Crystal  Symmetry  Method  Result
Nb<sub>2</sub>ReRh  Fm-3m, no. 225  DFT (r2SCAN)  net magnetic moment 0.0 μB per atom
RhH<sub>2</sub> (rhodium dihydride)  P6<sub>3</sub>mc, no. 186  the learned potential PET-MAD, at its own relaxed structure and not DFT's  volume in a learned potential, at its own relaxed structure 6.71 Å³ per atom; formation energy in a learned potential, at its own relaxed structures 0.079 eV per atom; energy above rivals in a learned potential, at its own relaxed structures 79 meV per atom